Simulation summary

formula; space group; system; method; remark; isotropic ²⁹Si hyperfine coupling a [MHz]; axial ²⁹Si hyperfine coupling b (A∥ = a + 2b) [MHz]
tetragonal HfSiO4; No. 141; vacancy on the Hf sublattice, charge -1, spin 1/2, about C1 symmetry, nucleus: Si with 4 O at 1.63 Å, 3.45 Å from the atom with the most spin; PBEsol on HSE06 geometries; "this charge is never the stable one; the isotropic part lacks core polarization"; 1.48; -0.27
zinc blende Si0.5Ge0.5; No. 216; Fe interstitial defect, an ordered alloy, charge 0, spin 1, about Td symmetry, nucleus: Si with 4 Ge at 2.40 Å, 9.9 Å from the atom with the most spin, mean of 12 alike; HSE06; the isotropic part lacks core polarization; 0.97; 0.06
diamond cubic Si; Fd-3m; interstitial Y, charge 0, spin 3/2, about Td symmetry, nucleus: Si with 4 Si at 2.35 Å, 9.73 Å from the atom with the most spin, mean of 12 alike; r2SCAN on HSE06 geometries; "the ground state is unsure; probably depends on the cell's size; the isotropic part lacks core polarization"; -3.86; -0.07
beta-Si3N4; -; Fe-on-Si substitution, charge -2, spin 2, about Cs symmetry, nucleus: Si with 4 N at 1.65 to 1.76 Å, 3.02 Å from the atom with the most spin, mean of 2 alike; PBEsol on HSE06 geometries; the isotropic part lacks core polarization; -1.61; -0.57
3C-SiC; No. 216; B-on-Si substitution, 3C polytype, charge 0, spin 1/2, about C3v symmetry, nucleus: Si with 4 C at 1.89 Å, 4.65 Å from the atom with the most spin, mean of 3 alike; DD-PBE0 on HSE06 geometries; the isotropic part lacks core polarization; -2.00; -1.04
low quartz (SiO2); -; Ir-on-Si substitution, charge 0, spin 3/2, about C1 symmetry, nucleus: Si with 4 O at 1.61 to 1.62 Å, 3.18 Å from the atom with the most spin; PBEsol on HSE06 geometries; the isotropic part lacks core polarization; -4.83; -0.80
sinoite (Si2N2O); -; defect pair of a H interstitial defect and a B-on-Si substitution, charge -1, spin 1/2, about C1 symmetry, nucleus: Si with 1 O at 1.64 Å and 3 N at 1.71 to 1.74 Å, 2.82 Å from the atom with the most spin; HSE06; "this charge is never the stable one; the isotropic part lacks core polarization"; -2.17; -0.49